ZB gallium monoarsenide, complex formed by Si incorporated on the Ga sublattice and Be incorporated on the Ga sublattice (Si(Ga)–Be(Ga)), charge 0, atom: As with 1 Be at 2.34 Å, 1 Si at 2.39 Å and 2 Ga at 2.48 Å, 2.3 Å from the defect by PBEsol ΔSCF on r²SCAN geometries (remark: such values missed their lab check; one k-point can split like atoms by about 0.3 eV) => ΔEB(As 3d) relative to the perfect crystal 0.15 eV